polar orthorhombic (Pca21) HfO2 with Ba on 3.12% of the cation sites and W on 3.12% of the cation sites (stress-free, one quasi-random Hf30BaWO64 cell, lowest unconstrained path found for polarization reversal in 32 formula units) was studied in r2SCAN+rVV10, where its transition-state volume per cation equals 33.77 Å3 and its theoretical electronic band gap (at the transition state) equals 3.25 eV.

Within B3LYP-D4/C-PCM, TS2 for Si–N bond cleavage in SiF3–NHSiF3 (silicon nitride cluster model) by OH⁻ in water (3 further explicit waters, etchant at 1 mol/L, associative path; at this point: Si-O forms) is found to have a Si–N distance to the leaving group of 1.778 Å, a magnitude of the imaginary frequency ν‡ of 54 1/cm, a bond-forming Si–O distance of 2.739 Å and an angle between the incoming and leaving groups at the reaction center of 83 deg.

Within r2SCAN+rVV10, a shorted PbZr0.5Ti0.5O3-based FeCAP (P4mm phase, (001) orientation) with V(001) electrodes (17 cation planes thick, ending in PbO, ordered alloy, bcc V strained to fit the film, single domain, planes counted from the interface that the polarization points away from) (remark: not checked against measurements; the electrode is strained by up to 5.3%; an interface reacted) is found to have an out-of-plane polar cation–anion displacement in cation layer 1 of 2.16 Å, an out-of-plane polar cation–anion displacement in cation layer 2 of 0.40 Å, an out-of-plane polar cation–anion displacement in cation layer 3 of 0.44 Å, an out-of-plane polar cation–anion displacement in cation layer 4 of 0.36 Å, an out-of-plane polar cation–anion displacement in cation layer 5 of 0.47 Å and an out-of-plane polar cation–anion displacement in cation layer 6 of 0.35 Å.

Within B3LYP-D4/C-PCM, the first transition state in the aqueous cleavage of the Si-C bond of SiF3-CH2Si(OH)3 (a cluster model of SiC or SiCO) by OH⁻ (3 further explicit waters, etchant at 1 mol/L, associative path; at this point: 2 Si-O bonds form and H transfer) is found to have a Si–C distance to the leaving group of 1.873 Å and a magnitude of the imaginary frequency ν‡ of 101 1/cm.